Within DFT-PBE, orthorhombic InGaAsSb (Pmm2) is found to have an atomic volume of 29.8 Å3/atom. Nb5MoN6 (Amm2) (+1% uniaxial strain along [010]) was studied in DFT-PBE, where its atomic volume equals 10.7 Å3/atom. BaCaTi2O6 (Pm) (at 8 GPa) was studied in PET-OMat-S (machine-learned potential), where its atomic volume equals 12.0 Å3/atom. trigonal Y₂CdSe₄ (P3m1) (at 1.5 GPa) was studied in DFT-PBE, where its atomic volume equals 33.2 Å3/atom.